DFT results

crystal, symmetry, theory, remark, enthalpy of formation [eV per atom]
D022 MoNi3, I4/mmm, MACE-MPA-0 (machine-learned potential), -, -0.07
YInN2, I41/amd, PBEsol, -, -0.87
Sr2MgS3, P-3m1, PBEsol, -, -1.92
VTaP2, Pmc21, r²SCAN+SOC, -, -0.86
V2Ti2CN, Pm, PBEsol, doubtful: it relaxed to a cell whose proportions differ from the given one's by over 8%, -0.95
Ca8CoPt, Fm-3m, r²SCAN+rVV10, -, -0.09
YSc3Hf4Ag4, Cm, AM05, doubtful: it includes the strain energy of another functional's geometry, -0.13
PdCuGa2, Fm-3m, r2SCAN, -, -0.28
CaAu5, F-43m, PBEsol, -, -0.40
Tl3InP2As2, C2, r2SCAN, -, -0.02
Mg2CdO3, Immm, MACE-MPA-0 (machine-learned potential), -, -1.65
HfZr2TiN4, Pmmm, BEEF-vdW, -, -1.64
MgCdZnTeSe2, Pm, PBEsol, -, -0.69
MgHgS2, Pmn21, r²SCAN+SOC, -, -0.95
TiNb2MoN4, P3m1, vdW-DF-cx, doubtful: it includes the strain energy of another functional's geometry, -1.43
BaSc2Zn2, Cmmm, HSE06, -, -0.07